First-principles data

Compound	Symmetry	Theory	Remark	Result
Co₂MnIn	Fm-3m	PET-OMat-S (machine-learned potential)	-	incompressibility 142 GPa
SrGeNb₂O₈	C2/m	DFT-r2SCAN	without LO-TO splitting	highest phonon wavenumber at q = 0 (without LO–TO splitting) 918 cm-1